First-principles data

Task: estimate the MACE-MPA-0 (machine-learned potential) result for Mg2ZnSSe2 (Imm2).
Answer: volume 24.7 Å³ per atom

Task: estimate the r²SCAN+D4 result for K3Au3P2 (R-3m).
Answer: volume 26.3 Å³ per atom